First-principles data

| crystal | space group | system | method | remark | result |
|---|---|---|---|---|---|
| HfSn$_{2}$S$_{4}$Se$_{2}$ | Cm | - | PET-MAD-S 1.6+D3(BJ) (machine-learned potential) | - | lowest zone-centre optic mode frequency (negative when imaginary) 42.50 cm-1 |
| MgZnMo$_{2}$O$_{8}$ | P2 | - | DFT-r2SCAN | - | a-axis length 4.686 Å; lattice parameter b 5.714 Å; lattice parameter c 4.885 Å; crystallographic density D$_{x}$ 5.199 g/cm3; ⟨d$_{NN}$⟩ 1.856 Å; β (conventional cell) 90.04 degrees |
| FeCoPt5 | R3m | +1.5% uniaxial strain along [0001], other dimensions held | optPBE-vdW | - | average DOS within approximately ±0.2 eV of the Fermi level 1.008 states/eV per atom; DOS spin polarization near E$_{F}$ -22.87 %; maximum site-projected spin moment 2.914 μ_B |
| Zr$_{4}$GaSi | I422 | at p = 6 GPa | DFT-r2SCAN | - | dilatation ΔV/V -4.501 % |
| Ca$_{3}$SnF$_{2}$ | Cmcm | at p = 2 GPa | DFT-PBEsol | doubtful | CBM effective mass 0.48 m0 |
| InAlB$_{2}$Sb$_{4}$ | I$\bar{4}$2m | - | DFT-HSE06 | - | V/N 24.4 Å³ per atom |
| In$_{6}$C$_{3}$N$_{2}$ | R$\bar{3}$m | - | DFT-HSE06 | - | average DOS within approximately ±0.4 eV of the Fermi level 0.060 states/eV per atom |
| Fe$_{3}$Ni | R$\bar{3}$m | - | MACE-MPA-0 (machine-learned potential) | - | Hill-averaged shear modulus G$_{H}$ 74.72 GPa; Hill Young's modulus E$_{H}$ 197.6 GPa; elastic modulus C$_{11}$ 319.8 GPa; elastic modulus C$_{12}$ 136.2 GPa; elastic modulus C$_{13}$ 103.3 GPa; elastic modulus C$_{33}$ 345.1 GPa |
| Sb$_{4}$TeSe$_{3}$Cl$_{4}$ | P3m1 | - | HSE06+D3 | - | theoretical band gap E$_{g}$ 1.65 eV |
| triclinic tetrathiafulvalene (C$_{6}$H$_{4}$S$_{4}$) | - | at p = 1 GPa | HSE06+D3(BJ) | - | lowest zone-centre optic mode frequency (negative when imaginary) 28.36 cm-1 |
| K$_{2}$MnCl$_{4}$Br$_{2}$ | I4/mmm | +2.4% uniaxial strain parallel to [001] | N12 | - | CBM effective mass 0.90 m0 |
| Yb$_{4}$Bi$_{2}$O | I4/mmm | - | DFT-HSE06 | - | photon energy at which the absorption coefficient reaches 10 μm⁻¹ 2.129 eV; R at 589 nm 32.69 %; real part of the complex refractive index at 589 nm 3.614; k (589 nm) 0.433; real part of the complex refractive index at 193 nm 1.624; k (193 nm) 1.783 |
| K$_{2}$YBiS$_{4}$ | P2/m | - | DFT-r2SCAN | - | bulk modulus 45 GPa |
| delafossite CuGaO$_{2}$ | - | - | SOGGA11 | doubtful | harmonic average of the effective mass of holes over crystal directions 0.995 m0 |
| HfTa$_{3}$Si$_{2}$C$_{6}$ | P3m1 | - | PET-OMAD-S (machine-learned potential) | - | lowest zone-centre optic mode frequency (negative when imaginary) 42.04 cm-1 |
| IrRh$_{3}$ | Pm$\bar{3}$m | - | PET-OMat-S (machine-learned potential) | - | V/N 14.1 Å³ per atom |